DFT results

Compound; Symmetry; Case; Method; Remark; Result
La4Al2O; I4/mmm; -; DFT (PBEsol); -; "calculated density 5.427 g/cm³; average distance from each atom to its closest neighbor 2.734 angstrom; a 4.861 angstrom; c-axis length 16.20 angstrom; ⟨d⟩ from the Al site to its 9 NNs 3.351 angstrom"
MnPd2Pb; Fm-3m; +2.4% biaxial strain parallel to (001); r2SCAN meta-GGA; -; "calculated density 11.34 g/cm³; average distance from each atom to its closest neighbor 2.830 angstrom; shortest Pd–neighbor distance in the first coordination shell 2.830 angstrom; longest Pd bond length in the first coordination shell 2.830 angstrom; lattice strain Δd/d_0 of the (001) planes -3.934 %"
Cs2RbIrCl6; Fm-3m; -; HSE06 hybrid DFT; -; "calculated density 3.859 g/cm³; average distance from each atom to its closest neighbor 2.733 angstrom; a 10.92 angstrom; ⟨d⟩ from the Rb site to its 6 NNs 3.106 angstrom"
CuHg2GaTeS3; Cm; -; r2SCAN meta-GGA; -; "calculated density 6.514 g/cm³; average distance from each atom to its closest neighbor 2.406 angstrom; a 8.186 angstrom; cell parameter along the b axis 7.988 angstrom; c-axis length 7.181 angstrom; angle between the a and c axes of the conventional cell 124.6 deg"
ScAsS3; R3c; -; r2SCAN meta-GGA; -; "calculated density 2.967 g/cm³; average distance from each atom to its closest neighbor 2.349 angstrom; a 6.657 angstrom; c-axis length 18.91 angstrom; ⟨d⟩ from the As site to its 6 NNs 2.740 angstrom"
In2Al4P5As; P3m1; -; r2SCAN meta-GGA; -; "calculated density 3.477 g/cm³; average distance from each atom to its closest neighbor 2.399 angstrom; a 3.995 angstrom; c-axis length 19.60 angstrom; ⟨d⟩ from the In site to its 4 NNs 2.524 angstrom"
LaAu4In; F-43m; -; r2SCAN meta-GGA; -; "calculated density 13.57 g/cm³; average distance from each atom to its closest neighbor 2.979 angstrom; a 7.988 angstrom; ⟨d⟩ from the Au site to its 6 NNs 2.824 angstrom"
MgZn3Se2Te2; P3m1; -; r2SCAN meta-GGA; -; "calculated density 4.928 g/cm³; average distance from each atom to its closest neighbor 2.544 angstrom; a 4.206 angstrom; c-axis length 13.94 angstrom; ⟨d⟩ from the Mg site to its 4 NNs 2.670 angstrom"
HgMnPd; P4/nmm; -; DFT (PBEsol); not the ground state; "calculated density 12.63 g/cm³; average distance from each atom to its closest neighbor 2.670 angstrom; a 2.923 angstrom; c-axis length 11.14 angstrom; ⟨d⟩ from the Mn site to its 14 NNs 2.771 angstrom"
BaMg3Te4; P63/mmc; -; r2SCAN meta-GGA; -; "calculated density 4.976 g/cm³; average distance from each atom to its closest neighbor 3.056 angstrom; a 4.361 angstrom; c-axis length 29.20 angstrom; Te-site bond distance averaged over the first neighbor shell 3.017 angstrom"
TlIn3P2Bi2; C2; -; r2SCAN meta-GGA; -; "calculated density 6.675 g/cm³; average distance from each atom to its closest neighbor 2.672 angstrom; a 14.08 angstrom; cell parameter along the b axis 6.371 angstrom; c-axis length 6.389 angstrom; angle between the a and c axes of the conventional cell 116.8 deg"
K5AuI2Br2; Cm; -; r2SCAN meta-GGA; -; "calculated density 3.373 g/cm³; average distance from each atom to its closest neighbor 3.352 angstrom; a 16.04 angstrom; cell parameter along the b axis 4.810 angstrom; c-axis length 11.81 angstrom; angle between the a and c axes of the conventional cell 119.5 deg"